{"formula": "zinc nickel tantalum nitride (Zn₈NiTa₁₅N₃₂)", "sg": "C2, No. 5", "xc": "r2SCAN", "compression modulus [GPa]": 196}
{"formula": "Cr₄Al₃Mg₄AsS₁₆", "sg": "P2/m, No. 10", "xc": "r2SCAN", "compression modulus [GPa]": 85}
{"formula": "intermetallic LiTb₂Pd₅", "sg": "I4/mmm, No. 139", "xc": "r2SCAN", "compression modulus [GPa]": 118}
{"formula": "Ti2MoC2", "sg": "C2/m", "xc": "r2SCAN", "compression modulus [GPa]": 196}
{"formula": "HfZr7", "sg": "Immm", "xc": "r2SCAN", "compression modulus [GPa]": 96}
{"formula": "sodium platinum antimonide (Na₂Pt₃Sb)", "sg": "R3̄m, No. 166", "xc": "r2SCAN", "compression modulus [GPa]": 114}
{"formula": "copper germanide (Cu₁₅Ge₄)", "sg": "I4̄3d, No. 220", "xc": "PBEsol", "compression modulus [GPa]": 153}
{"formula": "ZrAsTe", "sg": "P4/nmm, No. 129", "xc": "r2SCAN+rVV10", "compression modulus [GPa]": 80}